First-principles data

alpha-osmium tetraphosphide; DFT-r2SCAN; stiffness coefficient c46 31.3 GPa
trigonal Hf₄InAlC₂ (space group P-3m1); DFT-r2SCAN (remark: metallic, and in good metals electrons carry most of the heat); B/G 1.32; speed of sound (longitudinal) 5.16 km s⁻¹; shear wave velocity 3.17 km s⁻¹; average sound velocity 3.50 km s⁻¹; θ_Debye 404 K; minimum lattice thermal conductivity 0.96 W/(m K)